DFT results

Q: What does HSE06 on r2SCAN geometries give for an O atom (bonded to 1 In and 2 Ga at 1.82 to 2.30 Å) in amorphous phase of InGaZnO4 (270 K/ps quench) (defect-free, melt-quenched sample 8) (remark: such values missed their lab check; a learned potential made the glass)?
A: The NQCC C_Q for ¹⁷O is 5.60 MHz.